Calculated properties

kinetic Monte Carlo on PET-MAD (a learned potential) predicts that oxygen on a monolayer of Pt on Ir(111), after 3 L of O2 at 400 K has an oxygen coverage of 0.44 ML.